Formula & Symmetry & System & Method & Result \\
\hline
potassium platinum hydride (K$_{2}$PtH$_{4}$) & #139 & (1 0 0) facet, 11.3 Å film & PBEsol & film thickness measured between the outermost atomic centers 10.63 Å; separation of the closest pair of atoms 1.636 Å \\
B2 TiCo & #221 & (1 1 0) facet, 6.3 Å film & SevenNet-0 (machine-learned potential) & surface energy σ 1.47 J m⁻² \\
ordered InGa$_{0.5}$Al$_{0.5}$O$_{3}$ & #146 & Sn-on-Al substitution ($\mathrm{Sn_{Al}}$), 1 in 4 & PBE & lattice parameter a 5.353 Å; lattice parameter c 14.10 Å; average nearest-neighbor distance at the 6-coordinate dopant site 2.115 Å; per-atom volume change ΔV/V$_{0}$ 3.564 % \\
WC-type MoP & - & (11-20) facet, 8.1 Å film & rev-vdW-DF2 & vacuum work function 4.88 eV \\